crystal  symmetry  system  method  cell length a [Å]  unit-cell edge length c [Å]  theoretical density [g/cm³]  mean nearest-neighbour (NN) spacing [Å]  shortest bond length from Al to its first coordination sphere [Å]  longest Al–X distance (X = first-shell neighbor) [Å]
rhombohedral GaAl₄Sb₅  R3m, #160  +0.75% (0001) biaxial strain  DFT (PBE)  4.439  53.72  4.274  2.699  2.698  2.711